Q: What does DFT (r2SCAN) give for the Σ5 (210)[001] symmetric tilt CSL boundary in L1₂ Al3Sc with Al substituted by Cu (solute on the most highly compressed Al site, 1.12 nm² of boundary per solute atom) (remark: not checked against measurements)?
A: The ΔE_seg from a substitutional site in bulk Al3Sc (negative = attractive) is -0.10 eV.